DFT results

- LaCuTe₂ (Pnma): r²SCAN+rVV10 formation energy from the elements -1.2 eV per atom
- Be₃SeS₂ (Pmn2₁): HSE06 formation energy from the elements -1.1 eV per atom
- La₇PmBi₇IO₃₂ (P1): PBEsol formation energy from the elements -2.0 eV per atom
- SrLa₂Ge₂Si (Cmcm): r2SCAN formation energy from the elements -0.8 eV per atom
- Sc₇O₃N₄ (R-3m): r2SCAN formation energy from the elements -2.7 eV per atom
- Y₃Hf₂N₅ (R-3m): r2SCAN formation energy from the elements -2.0 eV per atom
- MgP2H4 (I-42d): HSE06 formation energy from the elements -0.2 eV per atom
- K₈Ba₈Nb₈PoS₃₁ (Pm): HSEsol formation energy from the elements -1.6 eV per atom
- NaSr4GaAs2Te3 (P21/c): r²SCANh formation energy from the elements -1.5 eV per atom
- MoSi7Se8S7Cl (P1): r²SCAN+rVV10 formation energy from the elements -0.6 eV per atom
- Ti₁₇Si₇ (I422): r2SCAN formation energy from the elements -0.6 eV per atom
- NaHf₂RuO₇ (Cmcm): r2SCAN formation energy from the elements -2.6 eV per atom
- In₁₇RuNbMo₂O₃₆ (P1): r2SCAN formation energy from the elements -1.9 eV per atom
- BaCu₃GeO (I4/mmm): r²SCAN+rVV10 formation energy from the elements -0.9 eV per atom
- ZnAl₂SiN₄ (Pc): r2SCAN formation energy from the elements -1.3 eV per atom
- SrCaLaCu2ZnSi3 (Ama2): r2SCAN formation energy from the elements -0.5 eV per atom